At the r²SCAN+rVV10 level, Cs1 P2 Pd2 [Pnma, #62] (spin polarization neglected) shows a mass density of 5.55 g/cm³, a cohesive energy of the solid of 3.93 eV atom⁻¹ and a total DOS at the Fermi energy of 0.242 per eV per atom.

According to r²SCAN+rVV10, Br3 Mo1 O1 [P42nm, #102] has a maximum altermagnetic splitting ΔE_max of 0.06 eV, an average altermagnetic spin splitting of 0.014 eV and an E(lowest non-altermagnetic order) − E(lowest altermagnetic order) of 1.4 meV per magnetic atom.